First-principles data

Q: What does PBEsol give for Ca3PbSn2O9 in P-3m1?
A: The formation energy from the elements is -1.98 eV atom⁻¹.

Q: What does PBEsol give for Mn₃Cu₃Se₈ in R3̄m, #166 (magnetic moments in a 120° arrangement)?
A: The average nearest-neighbour interatomic distance is 2.374 Å.

Q: What does PBEsol give for NbW₂AgAl₅ in C2, #5 ((100)-plane biaxial strain: -0.5%) (remark: doubtful: it relaxed to a cell whose proportions differ from the given one's by over 8%)?
A: The density of states N(E) averaged over approximately E_F ± 0.2 eV is 0.543 states/eV per atom, the E(ε) − E(0) is 0.448 meV/atom and the mean biaxial stress (tension positive) is -0.892 GPa.

Task: estimate the PBEsol result for Y₂PdAu₃Ga₄ in P4̄m2, #115.
Answer: lowest zone-center optical phonon frequency (negative if imaginary) 45.16 cm-1

Q: What does r2SCANh give for Ga₅AlN₄P₂ in R3, #146?
A: The calculated band-gap energy is 1.43 eV.

Q: What does r2SCAN+rVV10 give for Sn₂GeS₆ in R3̄, #148?
A: The calculated density is 4.232 g/cm³, the average nearest-neighbour interatomic distance is 2.459 Å, the cell length a is 6.201 Å, the lattice parameter c is 17.76 Å and the S-site bond length averaged over the 3 nearest neighbours is 2.518 Å.

Q: What does r2SCAN give for Sr₂SnP₂ in Immm, #71?
A: The formation energy from the elements is -0.88 eV atom⁻¹.

Q: What does rSCAN give for a sheet of ZrTe2?
A: The calculated band-gap energy is 0.00 eV.